| Crystal | System | Method | Remark | Result |
|---|---|---|---|---|
| α-aluminium oxide | H at an interstitial site next to a substitutional Zr impurity at the Al site, charge -1, spin 1/2, about C1 symmetry, nucleus: O with 4 Al at 1.85 to 1.99 Å, 3.21 Å from the atom with the most spin | DFT-HSE06 | - | isotropic ¹⁷O hyperfine coupling a -7.14 MHz; axial ¹⁷O hyperfine coupling b (A∥ = a + 2b) -0.92 MHz; quadrupole coupling eQVzz/h of ¹⁷O 2.35 MHz; field-gradient asymmetry η 0.41; net spin on the atom (in its Voronoi cell) 0.013 electrons; net s spin on the atom (in its PAW sphere) 0.001 electrons |
| sinoite (disilicon dinitride oxide) | substitutional B impurity at the Si site next to a substitutional Al impurity at the Si site, charge 0, spin 1, about C1 symmetry, nucleus: N with 1 B at 1.58 Å, 1 Si at 1.77 Å and 1 Al at 1.93 Å, with the most spin | DFT-HSE06 | - | net p spin on the atom (in its PAW sphere) 0.533 electrons |
| (110)-oriented ZnF2 surface | reaction Zn* + 2 F* + 2 N2H4(g) → Zn vacancy + ZnF2(N2H4)2(g) at a top Zn atom (originally bonded to 5 F), periodic surface cell, 1.65 nm² in area | ωB97M-V//r2SCAN+rVV10 | not checked against measurements | overall reaction energy per atom removed 1.74 eV |
| Sn_Ga defect near the interface between amorphous Al2O3 and the amorphous InGa3Zn2O8 beneath it | 0.7 Å deep in the a-InGa3Zn2O8 layer measured from interface 1, bonded to 4 O | DFT-HSE06 | one site in one model; one charge is only metastable; the glass itself may hold the carrier; this method missed its lab check | vertical level above valence band of amorphous InGa3Zn2O8 (charge 0 to +1) 1.43 eV; relaxation energy after the vertical transition (charge 0 to +1) 1.91 eV; mass-weighted displacement ΔQ between the charge states (+1/0) 9.6 amu^½ Å |